First-principles data

HfTi₂AlB₈ (P6/mmm) | DFT-r2SCAN | ρ 6.05 g cm⁻³ | signed distance to the hull of all other phases (positive above) 48 meV per atom | E_coh 6.53 eV/atom | density of states at the Fermi level 0.18 per eV per atom
ZnIn2GeN4 (I-4) | r²SCAN+rVV10 | cell volume per atom 13 Å^3/atom
Tb2OBr3 (C2/m), start: r²SCAN | G0W0 from r²SCAN (remark: 4f levels left out) | smallest vertical quasi-particle gap at the G₀W₀ level with an r²SCAN reference 2.12 eV | direct QP gap minus fundamental QP gap (G_0W_0 from r2SCAN) 0.17 eV
CuBS₂(110) slab (Pmc2₁) | DFT-r2SCAN | surface energy σ 0.2 J m⁻²